a-Al2O3 (7.2 F/nm²), surface Al atom (bonded to F and 4 O, and to F of the adsorbate; 3.3 Å below the adsorbate-free surface's top heavy atom) beside intact adsorbed BF3, θ = 0.90 nm⁻² by HSE06 ΔSCF on r2SCAN+rVV10 geometries (remark: its lab check passed, but had no case like this; one small patch, and a learned potential made the glass; the surface is metastable, as it has a lower form; a bond of the surface opens) → ΔEB(Al 2p3/2) relative to the substrate line 0.36 eV
hydroxylated MgO(111) substrate with 13.1 × 10¹⁴ bridging OH groups/cm², Al atom (bonded to 3 Cl, and to 3 O of the surface) of intact adsorbed AlCl3, θ = 1.09 nm⁻² by r2SCAN ΔSCF on r2SCAN+rVV10 geometries (remark: not checked against measurements) → Al 2p3/2 core-level shift with respect to Al bound to 3 Cl atoms in gaseous AlCl3 -5.37 eV, initial-state component of the Al 2p3/2 binding energy shift with respect to Al coordinated by 3 Cl atoms in gaseous AlCl3 -4.25 eV, final-state effect on the Al 2p3/2 core-electron binding energy shift from Al bonded to 3 Cl in gaseous AlCl3 -1.12 eV
NiAl(110) (clean surface), Al atom (bonded to 3 C, and to 2 Ni and Al of the surface) of intact adsorbed AlMe3, θ = 1.08 nm⁻² by PBEsol ΔSCF on r2SCAN+rVV10 geometries (remark: not checked against measurements) → core-level Al 2p3/2 binding-energy shift (relative to Al bonded to 3 C in gaseous AlMe3, after adding the adsorbate-free surface's work function) -2.14 eV
RuAl(110) (clean surface), surface Al atom (bonded to 6 Ru and 4 Al, and to Ru of the adsorbate; level with the adsorbate-free surface's top heavy atom; one of 2 alike) beside reacted (benzene)(1,3-cyclohexadiene)ruthenium (split into C12H13Ru (on Al and Ru) and H (on Ru)), θ = 1.00 nm⁻² by RPBE ΔSCF on r2SCAN+rVV10 geometries (remark: its lab check passed, but had no case like this; other products may be lower) → ΔEB(Al 2p3/2) relative to the substrate line 0.29 eV
AlN(10-10), with one F on each top Al and one H on each top N, surface Al atom (bonded to 4 N; 2.4 Å below the surface's top heavy atom; one of 6 alike) by PBEsol ΔSCF on r2SCAN+rVV10 geometries (remark: its lab check passed, but had no case like this) → ΔEB(Al 2p3/2) relative to the substrate line 0.21 eV